PBEsol gives Lu3C in Immm a density of 10.18 g/cm^3, an average nearest-neighbor distance ⟨d_NN⟩ of 2.378 Å, a lattice parameter along the a axis of 3.425 Å, a unit-cell edge length b of 4.795 Å, a cell parameter along the c axis of 10.67 Å and a mean bond length between the Lu site and its 2 nearest neighbours of 2.380 Å. PBEsol gives CdHg2Se2Te in Imm2 a density of 7.261 g/cm^3, an average nearest-neighbor distance ⟨d_NN⟩ of 2.670 Å, a lattice parameter along the a axis of 4.424 Å, a unit-cell edge length b of 13.26 Å, a cell parameter along the c axis of 6.232 Å and a mean bond length between the Cd site and its 4 nearest neighbours of 2.713 Å. r2SCAN gives Al4GaAs5 in Imm2 a density of 4.011 g/cm^3, an average nearest-neighbor distance ⟨d_NN⟩ of 2.457 Å, a lattice parameter along the a axis of 4.017 Å, a unit-cell edge length b of 20.07 Å, a cell parameter along the c axis of 5.672 Å and a mean bond length between the Al site and its 4 nearest neighbours of 2.458 Å. r2SCAN gives ZrV3C4 in Pmm2 a density of 4.882 g/cm^3, an average nearest-neighbor distance ⟨d_NN⟩ of 1.965 Å, a lattice parameter along the a axis of 3.283 Å, a unit-cell edge length b of 6.618 Å, a cell parameter along the c axis of 4.572 Å and a mean bond length between the Zr site and its 4 nearest neighbours of 2.191 Å. r2SCAN gives Rb4SSe in P4/mmm a density of 3.036 g/cm^3, an average nearest-neighbor distance ⟨d_NN⟩ of 3.405 Å, a lattice parameter along the a axis of 5.591 Å, a cell parameter along the c axis of 7.923 Å and a mean bond length between the Rb site and its 10 nearest neighbours of 3.744 Å. PBEsol gives Ca3FeNb2O9 in P-3m1 a density of 4.573 g/cm^3, an average nearest-neighbor distance ⟨d_NN⟩ of 2.107 Å, a lattice parameter along the a axis of 5.566 Å, a cell parameter along the c axis of 6.847 Å and a mean bond length between the Ca site and its 12 nearest neighbours of 2.788 Å. HSE06 gives Pb2Se3S in Pm a density of 6.116 g/cm^3, an average nearest-neighbor distance ⟨d_NN⟩ of 2.478 Å, a lattice parameter along the a axis of 5.496 Å, a unit-cell edge length b of 4.509 Å, a cell parameter along the c axis of 7.488 Å and a ∠(a, c) of the conventional cell of 90.93 deg. r2SCAN gives PdAg2Sn4 in R-3m a density of 8.140 g/cm^3, an average nearest-neighbor distance ⟨d_NN⟩ of 2.782 Å, a lattice parameter along the a axis of 4.391 Å, a cell parameter along the c axis of 29.21 Å and a mean bond length between the Ag site and its 8 nearest neighbours of 2.908 Å. r2SCAN predicts that BeZnCd4S6 in Cm has a density of 4.483 g/cm^3, an average nearest-neighbor distance ⟨d_NN⟩ of 2.316 Å, a lattice parameter along the a axis of 6.895 Å, a unit-cell edge length b of 11.93 Å, a cell parameter along the c axis of 6.449 Å and a ∠(a, c) of the conventional cell of 90.03 deg. r2SCAN gives Pt8Pd in I4/mmm a density of 20.19 g/cm^3, an average nearest-neighbor distance ⟨d_NN⟩ of 2.776 Å, a lattice parameter along the a axis of 8.345 Å, a cell parameter along the c axis of 3.937 Å and a mean bond length between the Pd site and its 12 nearest neighbours of 2.779 Å. HSE06+D3 gives MgBr2 in R-3m a density of 3.716 g/cm^3, an average nearest-neighbor distance ⟨d_NN⟩ of 2.668 Å, a lattice parameter along the a axis of 3.833 Å, a cell parameter along the c axis of 19.39 Å and a mean bond length between the Br site and its 3 nearest neighbours of 2.668 Å. When MgBr2 (P-3m1) is measured, the density is 3720 kg/m³, or 3.72 g/cm³ (298 K). HSE06+D3 predicts that Hg3Ga3Te2SeI3 in P31m has a density of 6.450 g/cm^3, an average nearest-neighbor distance ⟨d_NN⟩ of 2.651 Å, a lattice parameter along the a axis of 7.055 Å, a cell parameter along the c axis of 9.114 Å, a mean Te–neighbor distance (3 nearest neighbors) of 2.691 Å and a mean Se–neighbor distance (3 nearest neighbors) of 2.500 Å. HSE06 predicts that SrBaZnN2 in I4mm has a density of 5.058 g/cm^3, an average nearest-neighbor distance ⟨d_NN⟩ of 2.132 Å, a lattice parameter along the a axis of 4.019 Å, a cell parameter along the c axis of 12.94 Å and a mean bond length between the Ba site and its 5 nearest neighbours of 2.801 Å. r2SCAN gives Ca2Zn4S5Se in P3m1 a density of 3.422 g/cm^3, an average nearest-neighbor distance ⟨d_NN⟩ of 2.406 Å, a lattice parameter along the a axis of 4.002 Å, a cell parameter along the c axis of 20.32 Å and a mean bond length between the Ca site and its 4 nearest neighbours of 2.644 Å. PBEsol gives B1-MoN in Fm-3m a density of 9.233 g/cm^3, an average nearest-neighbor distance ⟨d_NN⟩ of 2.146 Å, a lattice parameter along the a axis of 4.293 Å and a mean bond length between the Mo site and its 6 nearest neighbours of 2.146 Å. As measured, MoN (B1 (NaCl type), Fm-3m) has a = 4.213 Å (film, epitaxial on MgO, X-ray diffraction). As measured, MoN (phase not stated) has a density of 9180 kg/m³. r2SCAN gives KRbSrCd2S4 in Cm a density of 3.675 g/cm^3, an average nearest-neighbor distance ⟨d_NN⟩ of 2.762 Å, a lattice parameter along the a axis of 16.18 Å, a unit-cell edge length b of 4.244 Å, a cell parameter along the c axis of 7.919 Å and a ∠(a, c) of the conventional cell of 110.0 deg.